Simulation summary

cubic cadmium telluride, vacancy-bromine pair (v_Cd–Br_Te), charge -1, atom: Br with 3 Cd at 2.84 Å, part of the defect / HSE06 ΔSCF on r2SCAN geometries (remark: such values missed their lab check, which had only other elements) / Br 3d core-level binding energy shift relative to substitutional Br on the Te site in charge state +1 -0.72 eV